First-principles data

Within r²SCAN, the recoil ejection of SiCl from the surface of pristine Si(100) in the p(2×2) buckled-dimer reconstruction after an uptake of 3.4 Cl atoms nm⁻² (T = 0 K, supercell area 1.18 nm², outward normal recoil of the whole SiCl species, with its Si atom 1.94 Å deeper than the topmost atom and 3 Si–Si bonds to the surface) (remark: this method missed its lab check on differences between elements' cohesive energies) is found to have an energy to remove a neutral SiCl fragment to infinity without any relaxation of 6.05 eV.

Within r²SCAN, the recoil ejection of GeH from the surface of Si0.5Ge0.5(100), with OH on each dimer's Si and H on its Ge, on alternate sides of the row (kick along the outward normal to the group GeH as a whole, which has 1 Ge-Ge and 2 Ge-Si bonds to the surface and whose Ge lies 2.12 Å below the highest atom, 1.22 nm² cell at 0 K) (remark: not checked against measurements) is found to have an energy to remove a neutral GeH fragment to infinity without any relaxation of 6.07 eV.